cubic PdAl$_{2}$ (space group Fm-3m), $\mathrm{Ca_{Pd}}$ center, 12.5% Ca substitution by DFT (PBEsol) => DOS within ~0.4 eV of E$_{F}$ 0.349 states/eV per atom